{"formula": "copper incorporated on the ruthenium sublattice at the Σ5 (210) symmetric tilt grain boundary about [001] in CsCl-type RuAl", "case": "0.84 solutes per nm² of boundary", "xc": "GGA-PBEsol", "remark": "not checked against measurements; the solute's site lies off the boundary plane", "minimum E_seg with respect to an equivalent bulk RuAl site (negative if bound) [eV]": -0.01}